First-principles data

## a Si dangling bond (backed by two Ge and one Si) with Al in place of the Si near the interface of HfO2/SiO2 on Si0.75Ge0.25(001) strained to Si, 0.6 Å into the Si0.75Ge0.25 from interface 4, the lower (001) face of Si0.75Ge0.25 against SiO2
HSE06 hybrid DFT results
remark: one site in one model; one charge is only metastable; this method missed its lab check
energy of the 0/-1 transition level relative to the valence-band edge of Si₀.₇₅Ge₀.₂₅: 1.09 eV